Computed values

optB88-vdW predicts that an isolated sheet of niobium diselenide (NbSe$_2$) (in-plane uniaxial ε = +1.5%, ⊥ shortest lattice translation) has a D(E) averaged from about 0.2 eV below to about 0.2 eV above E$_F$ of 0.951 states/eV per atom, an elastic strain energy of 1.960 meV atom⁻¹ and a uniaxial stress as force per unit width (positive for tension) of 1.150 N/m. r²SCAN+rVV10 gives an isolated sheet of titanium diselenide (TiSe$_2$) (using the GeSe$_2$ cell parameters) a D(E) averaged from about 0.2 eV below to about 0.2 eV above E$_F$ of 0.162 states/eV per atom. GGA-PBEsol gives AgAl3 (P4/mmm) (-1% biaxial strain in the (001) plane) a D(E) averaged from about 0.2 eV below to about 0.2 eV above E$_F$ of 0.347 states/eV per atom and an average in-plane stress (tensile positive) of -1.966 GPa. revPBE gives Ti$_4$ZnPbC$_2$ (#187) a D(E) averaged from about 0.2 eV below to about 0.2 eV above E$_F$ of 0.480 states/eV per atom. GGA-PBEsol gives LaNi$_2$Ge$_2$ (#139) (ε_[001] = +1%, uniaxial) a D(E) averaged from about 0.2 eV below to about 0.2 eV above E$_F$ of 0.810 states/eV per atom, an elastic strain energy of 0.634 meV atom⁻¹ and a uniaxial tensile stress (negative in compression) of 0.995 GPa. r²SCAN predicts that PdAuAgPb (#166) (pressurized to 5 GPa) has a D(E) averaged from about 0.2 eV below to about 0.2 eV above E$_F$ of 0.303 states/eV per atom. GGA-PBEsol gives an isolated sheet of WVTe$_4$ a D(E) averaged from about 0.2 eV below to about 0.2 eV above E$_F$ of 0.599 states/eV per atom, a spin polarization near the Fermi level of -18.17 %, a mean in-plane stiffness (2D Young's modulus) of 61.08 N/m and a highest spin magnetic moment among all atomic sites of 0.376 Bohr magnetons. GGA-PBE predicts that CuZr (#8) ((100) biaxial strain, ε = -2.4%) has a D(E) averaged from about 0.2 eV below to about 0.2 eV above E$_F$ of 0.956 states/eV per atom. GGA-PBE gives Sr2HfRuO6 (I4/m, No. 87) (biaxially strained by +1% in the (100) plane) a D(E) averaged from about 0.2 eV below to about 0.2 eV above E$_F$ of 0.286 states/eV per atom, a spin polarization near the Fermi level of -99.03 %, a highest spin magnetic moment among all atomic sites of 1.403 Bohr magnetons, an elastic strain energy of 2.329 meV atom⁻¹ and an average in-plane stress (tensile positive) of 2.942 GPa. DFT-LDA gives MgZn5Bi4 (P-42m) (remark: doubtful) a D(E) averaged from about 0.2 eV below to about 0.2 eV above E$_F$ of 0.280 states/eV per atom. GGA-PBEsol gives LiSr$_4$Mg (#97) ((100) biaxial strain, ε = +1.5%) a D(E) averaged from about 0.2 eV below to about 0.2 eV above E$_F$ of 1.127 states/eV per atom, an elastic strain energy of 0.798 meV atom⁻¹ and an average in-plane stress (tensile positive) of 0.219 GPa. revPBE+D3(BJ) predicts that Li$_2$Pb (#225) (remark: doubtful) has a D(E) averaged from about 0.2 eV below to about 0.2 eV above E$_F$ of 0.597 states/eV per atom. r²SCAN gives MnFePd$_6$ (#225) ((001) biaxial strain, ε = -1.5%) a D(E) averaged from about 0.2 eV below to about 0.2 eV above E$_F$ of 0.618 states/eV per atom and a highest spin magnetic moment among all atomic sites of 4.083 Bohr magnetons. GGA-PBEsol gives Ta$_2$Nb$_2$C$_2$TeS (#25) (ε_[010] = +3%, uniaxial) a D(E) averaged from about 0.2 eV below to about 0.2 eV above E$_F$ of 0.283 states/eV per atom. GGA-PBEsol gives Pt$_4$Ge$_3$Si$_3$ (#187) (ε_[11$\bar{2}$0] = +2%, uniaxial) a D(E) averaged from about 0.2 eV below to about 0.2 eV above E$_F$ of 0.354 states/eV per atom. GGA-PBEsol gives TiSi (Cmmm) (-2% uniaxial strain along [001]) a D(E) averaged from about 0.2 eV below to about 0.2 eV above E$_F$ of 0.548 states/eV per atom, an elastic strain energy of 3.690 meV atom⁻¹ and a uniaxial tensile stress (negative in compression) of -4.113 GPa.